First-principles data

r2SCAN+rVV10 on rescaled PBEsol geometries predicts that a foreign Ag atom on the (111) crystal face of cobalt (space group Fm$\bar{3}$m) (unreconstructed vicinal (332), close-packed B-type steps (triangular microfacet), terrace width 11.3 Å, one Ag per 7.3 Å of step length, Ag adatom at an hcp terrace site) has an Ag site moment, m(Ag) of 0.0 μ_B.